1. alpha-quartz silica in No. 154, hafnium substituting for silicon adjacent to aluminum substituting for silicon, charge 0, spin 1/2, about C1 symmetry, nucleus: O with 2 Si at 1.61 to 1.62 Å, 4.75 Å from the atom with the most spin: DD-PBE0 on HSE06 geometries (remark: HSE06, which gave the structure, may spread the hole too far) ¹⁷O Fermi contact term -0.60 MHz, electron–nuclear dipolar coupling constant T for ¹⁷O (A∥ = A_iso + 2T) -2.34 MHz, ¹⁷O quadrupole coupling constant -5.32 MHz, N↑ − N↓ in the atom's Voronoi cell 0.011 electrons
2. (2×1)-reconstructed Ge(100) surface with each dimer atom capped by a single H, etch step (*Ge)2(*GeH)GeH + F2(g) → (*Ge)(*GeH)GeHF + *GeF (F2 breaking the Ge-Ge back bond), cell area 1.28 nm²: HSE06-D3(BJ)//r2SCAN+rVV10 (remark: not checked against measurements) reaction energy ΔE_r (product relative to isolated reactants) -5.30 eV
3. platinum adatom on magnesium (0001): RPBE (remark: the same calculation in r2SCAN+rVV10 missed its lab check on metal adatoms; the adatom is metastable, as it's lower once it enters or rearranges the surface) E_b of the adatom relative to the free atom (negative = bound) -5.130 eV
4. amorphous In-Ga oxide (In:Ga = 1:2), Ga atom (bonded to 4 O; 3.84 Å from the defect) at an O vacancy (charge 0; the missing O was bonded to 3 Ga; nearest metals Ga at 1.5 Å, In at 2.2 Å, Ga at 2.8 Å, Ga at 2.9 Å and Ga at 3.4 Å): DFT (r2SCAN) (remark: not checked against measurements; a learned potential made the glass; with the core hole its sign may differ) initial-state ΔBE(Ga 1s) vs. the Ga mean in the defect-free film -0.37 eV, Ga 1s binding energy shift without final-state effects, relative to the same atom in the absence of the defect -0.28 eV
5. CH₂CF₂ on Rh(100): RPBE//rev-vdW-DF2 (remark: the same calculation in rev-vdW-DF2 missed its lab check on binding energies) harmonic-oscillator adsorption free energy at 10 Pa, 200 °C 0.69 eV, harmonic-oscillator adsorption free energy at 10 Pa, 300 °C 0.94 eV, harmonic-oscillator adsorption free energy at 10 Pa, 400 °C 1.20 eV
6. Be-doped antipolar orthorhombic Pbca Hf₀.₅Zr₀.₅O₂ with 3.12% Be on the cation sites and 1.56% charge-compensating O vacancies on the O sites, epitaxially strained to the (001) plane of the polar phase at -2% biaxial strain, in its own lowest-energy orientation, single Zr₁₆Hf₁₅BeO₆₃ SQS: r2SCAN+rVV10 (remark: not checked against measurements) energy above the polar Pca2_1 film -38.9 meV per formula unit
7. HfO2 in Pca21, F on O's site next to Sc on Hf's site, charge -1, spin 1/2, on the O site with 3 Hf at a mean 2.10 Å, about C1 symmetry, nucleus: Hf with 7 O at 2.04 to 2.26 Å, 5.93 Å from the atom with the most spin: DD-PBE0 on HSE06 geometries (remark: this charge is never the stable one; the electron may be partly the host's own) N↑ − N↓ in the atom's Voronoi cell 0.004 electrons
8. TiN(111)–orthorhombic Hf₀.₅Zr₀.₅O₂–TiN(111) sandwich structure with its oxygen content raised by 5.6 atoms/nm², Ti atom (bonded to 3 N at 2.00 to 2.09 Å, 1 F at 2.12 Å and 1 O at 2.19 Å; bonded to the added F; in the electrode's outer plane that the polarization points away from) at interstitial F (2.1 Å into the orthorhombic Hf0.5Zr0.5O2 from the electrode's outer plane that the polarization points away from) in a stack: LAK ΔSCF on r2SCAN geometries (remark: atoms' shifts narrowly missed their lab check; one small model of the interface; the oxide has a head-to-head domain wall) Ti 2p3/2 BE (vs. E_F, calibrated to one measured line) 454.85 eV, Ti 2p core-level shift (CLS) referenced to the mean binding energy within the electrode in the absence of the defect -0.17 eV
9. a-InZnO (In:Zn = 1:2), Zn atom (bonded to 4 O; 3.92 Å from the defect) at an O vacancy (charge +2; the missing O was bonded to 4 Zn; nearest metals Zn at 2.0 Å, Zn at 2.1 Å, Zn at 2.3 Å, Zn at 2.5 Å and Zn at 3.5 Å): DFT (r2SCAN) (remark: not checked against measurements; a learned potential made the glass; includes a lasting rearrangement of the glass; without the cell's charged background, about 0.2 eV higher per unit of positive charge; with the core hole its sign may differ) initial-state ΔBE(Zn 1s) vs. the Zn mean in the defect-free film 0.42 eV, Zn 1s binding energy shift without final-state effects, relative to the same atom in the absence of the defect 0.04 eV
10. SiH₂I₂* → SiH₂I* + I* on Cl-precovered, Si-terminated NiSi₂(111) (8.7 Cl/nm²), supercell area of 1.15 nm²: harmonic transition-state theory on rev-vdW-DF2 (remark: this method missed its lab check on clean surfaces' barriers; the barrier may be too high, as the path starts above the reactants' lowest state; the surface itself rearranges; the layer rearranges into a higher form than its reference, and a lower one may exist) log10 γ (reaction probability per gas-phase collision with the surface, no blocking by the layer, 300 °C) -23.6
11. cobalt in No. 225, bound vacancy–sulfur pair, FM, S–Co CN = 12, incl. E_f(vacancy), μ_S from H₂S less the released H₂: RPBE (remark: not checked against measurements; it has a very soft mode at the vacancy, so its vibrations are rough) solution energy E_sol including zero-point energy 1.10 eV
12. cubic Sc2O3 in Ia-3, Al on Sc's site next to a vacancy of Sc, in its lowest form at each charge: DFT (r2SCAN) (remark: the supercell may bias an open shell's anisotropy; not checked against measurements) min. slope of formation energy vs. (001) biaxial tensile strain across orientational variants of the defect, charge 0 43 meV/%, upper bound over defect orientations of the formation energy change per unit tensile biaxial strain in the (001) plane, defect charge 0 81 meV/%, dE_f/dε for uniaxial stress ∥ [110] (ε > 0 in tension, q = 0, min. over orientations) -25 meV/%, strain derivative of the defect formation energy for uniaxial stress along [110] (tensile strain positive), charge state 0, maximum over defect orientations 87 meV/%
13. the aqueous conversion of [WO2(C7H4O3)(OH)(H2O)]⁻ (distorted octahedral, singlet, ligand bound by 1 carboxyl O and 1 phenolic O) to [WO2(C7H5O3)(OH)2]⁻ (trigonal bipyramidal, singlet, ligand bound by 1 carboxyl O, protonated at phenolic O), balanced by liquid water; ligand, in any protonation state: salicylate: PBE0-D3(BJ)/SMD//B3LYP-D4 with no outer waters (remark: not checked against measurements) standard Gibbs energy change (ΔG°, 25 °C) 1.2 kJ/mol
14. Si₀.₅Ge₀.₅ (001) 2x1, clean, fully strained to Si, in-plane strain −2.0%, reaction Sn (adatom) + Si (top layer) → Sn (top layer) + Si (adatom) (an adatom's exchange into the top layer), 2.36 nm² supercell: r2SCAN+rVV10 (remark: one random arrangement of the alloy) change in zero-point energy on reaction -0.01 eV
15. SiOCH₃ on Si-terminated ZrSi₂(021) (cell axes c < a < b): rev-vdW-DF2 (remark: this method missed its lab check) E_f (vs. CH₄(g), H₂O(g), SiH₄(g), H₂(g)) -0.54 eV
16. silicon carbide in No. 186, Si recoil, polytype 4H, PKA site: one of the inequivalent sites, coordination: 4 C, cell: 192 atoms, 0 K, recoil angle: ~3° to [0001] and 3° to a bonded neighbor's direction, impact parameter: 0.1 Å to C at 1.9 Å along the recoil axis, recoil energy: 61.6 eV, one trajectory: r2SCAN molecular dynamics t(E_pot,max) 63.6 fs, distance between the recoiling atom and its original site at the time of maximum PE 2.28 angstrom, C–C distance of closest approach in the simulation cell 1.20 angstrom, shortest C-Si interatomic distance in the supercell during the trajectory 1.06 angstrom, Si–Si distance of closest approach in the simulation cell 1.83 angstrom
17. polar orthorhombic (Pca21) ZrO₂ with Ba on 3.12% of the cation sites and W on 3.12% of the cation sites, unstressed, a single quasi-random Zr₃₀BaWO₆₄ supercell, uniform P reversal in which polar and spacer layers trade places: DFT (LDA) (remark: not checked against measurements) ΔE_sw (switching barrier) 32.0 meV per formula unit, relative energy of the reversed state (initial state = 0, dopants not redistributed) -0.8 meV per formula unit, c-axis spontaneous polarization, half the polarization change on switching 55.6 μC cm⁻²
18. transition state of the gas-phase protolysis Pt(CH3)2(cod) + HN(CH3)2 → Pt(N(CH3)2)(CH3)(cod) + CH4, singlet path; cod: 1,5-cyclooctadiene: ωB97X-D3(BJ) bond-forming H···C distance 1.40 angstrom, MBO(H···C) for the bond being formed 0.52
19. adsorbate-free α-Al₂O₃(0001), recoil ejection of O from the surface, PKA: O, 3 O-Al bonds to the surface, depth 0.14 Å below the highest atom, polar angle 50° from the outward normal, random unblocked azimuth, 1.37 nm² cell, 0 K: DFT (r2SCAN) mean d_O-Al to the surface prior to the kick 1.79 angstrom, net Bader charge of the kicked oxygen atom prior to recoil -1.64 e, average Bader charge on the bonded Al neighbours prior to recoil 2.49 e
20. amorphous In-Ga-Zn oxide (In:Ga:Zn = 3:2:1), O atom (bonded to 2 In and 1 Ga; to 2 In and 2 Ga without the defect; 3.78 Å from the defect) at an O vacancy holding one H (charge -1; as H on metal; the missing O was bonded to 1 In, 2 Ga and 1 Zn; nearest metals Ga at 1.8 Å, Ga at 2.2 Å, In at 2.5 Å, Ga at 3.0 Å and Zn at 3.2 Å): DFT (r2SCAN) (remark: such values missed their lab check; a learned potential made the glass; it may ionize in a larger cell; metals trap two of the electrons, and in HSE06 such forms are almost never as stable as charge +1; includes a lasting rearrangement of the glass) C_Q (e²qQ/h) of ¹⁷O 4.76 MHz, quadrupolar asymmetry parameter η_Q 0.15
21. transition state of the first step in aqueous-phase Zr-O cleavage of the ZrO₂ model compound Zr(OH)₂F-OZr(OH)₃ by HF plus H₃O⁺, 3 further explicit waters, etchant at 1 mol/L, its parts already together, a path on which the metal first binds the new group; at this point: Zr-F forms: B3LYP-D4/C-PCM d(Zr–F) of the forming bond 2.678 angstrom
22. Co2Si in Pnma, randomly placed Si vacancies, 6.2 per 100 lattice sites, or 19% of the Si sites, begun with parallel moments: DFT-PBEsol (remark: not fully relaxed) smallest nearest-neighbour separation between silicon atoms 2.83 angstrom, minimum Si–Co nearest-neighbor distance 2.20 angstrom, smallest nearest-neighbour separation between cobalt atoms 2.24 angstrom
23. rutile GeO₂ (P42/mnm) doped with Si on 4.17% of the Ge sites (1.5×10²¹ cm⁻³), non-SOC calculation, ordered array of neutral impurities, host at its undoped r2SCAN lattice constants: HSE06 on r2SCAN geometries (remark: not checked against measurements) scattering potential of the dopant for conduction electrons (product of cell volume and r.m.s. matrix element, wave vector change 0.73 Å⁻¹, 1.54 eV from the band edge) 41 eV Å³
24. amorphous multicomponent oxide with In, Ga and Zn cations in a mole ratio of 4:1:1, O atom (neighbours Zn at 1.97 Å (which has 5 O), Ga at 1.97 Å (4 O), In at 2.19 Å (3 O), In at 2.22 Å (6 O); 3.6 Å from the defect) at an O vacancy (charge 0; the missing O was bonded to 3 In; nearest metals In at 1.5 Å, In at 2.3 Å, In at 2.8 Å, In at 3.8 Å and In at 3.9 Å): HSE06 ΔSCF on r2SCAN geometries (remark: not checked against measurements; a learned potential made the glass; includes a lasting rearrangement of the glass) core-electron binding energy shift ΔCEBE of O 1s from the O mean in the defect-free film -0.02 eV